Simulation summary

| Compound | Symmetry | Method | Remark | net magnetization [μB per atom] |
|---|---|---|---|---|
| Ti5Co2Pd13 | P4/mmm | r2SCAN meta-GGA | the magnetic order is undecided | 0.0 |
| NiTi5N | P4/mmm | r2SCAN meta-GGA | - | 0.3 |
| Zn3Ni8Co4Mg | Pm-3m | r2SCAN meta-GGA | the magnetic order is undecided | 0.0 |
| CaTh2Sc | Pmmn | r2SCAN meta-GGA | - | 0.0 |